Calculated properties

crystal & method & remark & log10 of the reverse rate constant in s⁻¹ at 300 °C, per site at unit coverages \\
\hline
reaction Mo(C6H6)2* → Mo(cyclo[CCHCHCHCHCH])(C6H6)* + H* on Mo(110) & harmonic transition-state theory on RPBE//rev-vdW-DF2 & an adsorbate's ring lies on the surface, and has nearly left its metal & -14.4 \\
reaction IrCp(CO)2* + O* → Ir(CO)2* + cyclo[CH(O)CHCHCHCH]* on Ir(100) & harmonic transition-state theory on RPBE//rev-vdW-DF2 & a much lower path may exist & 0.7 \\